- arsenic triiodide (AsI3), Cd(As) center in a sheet, substitution level 1/8: DFT-LDA (remark: doubtful) total magnetic moment per cell 0.929 μB
- ZrRuNiSi2 (space group I-4m2): r2SCAN+rVV10 near-Fermi-level density of states (DOS, window half-width ≈ 0.2 eV) 0.442 states/eV per atom
- B20 chromium monosilicide, Si(Cr) (q = 0) center, 32-atom host supercell, Si-rich regime: SevenNet-0 (machine-learned potential) energy of formation -0.17 eV
- Sc2TiSiO7 (space group Cm): GGA-PBE (remark: doubtful: it includes the strain energy of another functional's geometry) formation energy per atom -3.20 eV atom⁻¹
- cubic tantalum carbide: revPBE (remark: doubtful: it includes the strain energy of another functional's geometry) formation energy per atom -0.63 eV atom⁻¹ [lab value: formation enthalpy -34 kcal/mol (cubic face-centered)]
- Ge2Sn3SiN8 (space group Pm, No. 6), C(N) center (site 3 of 8), x_C = 12.5%: HSE06@PBE calculated widest gap in the density of states around EF 1.270 eV, calculated E_gap (HOMO-LUMO) 1.270 eV, total magnetic moment per cell 1 μB, maximum local spin moment 0.242 μB
- W3MoSe8 (space group P-6m2, No. 187), Se(W) (q = 0) center (site 1 of 2), 36-atom supercell, elemental reference states: PET-OMat-S+D3(BJ) (machine-learned potential) energy of formation 4.23 eV
- In2PAs (space group I-42d), (110) surface, 8.5 Å film: GGA-PBEsol nearest-neighbor distance averaged over all atoms 2.548 angstrom, slab thickness between the outermost nuclei 6.929 angstrom, minimum nearest-neighbour distance 2.514 angstrom
- (11-20) MgAu2PbSn2 surface (space group R3m, No. 160), film thickness 4.6 Å: GGA-PBEsol surface energy 0.66 J m⁻²
- (11-20) Li3AgPCl surface (space group R3m, No. 160), film thickness 7.1 Å: GGA-PBEsol surface energy 0.35 J m⁻²
- PbSnS2 (space group Amm2, No. 38), sheet, number of layers: 2: r2SCAN+rVV10 calculated band-gap energy 0.95 eV [lab value: bulk PbSnS2 (Pnma): optical gap 1.05 eV]
- rock-salt PbSe (space group Fm-3m), Sb substituting for Pb, 1 in 16: GGA-PBE lattice constant a 6.199 angstrom, average distance from the dopant site to its 6 nearest neighbors 2.996 angstrom, relative variation of the volume per atom -0.464 %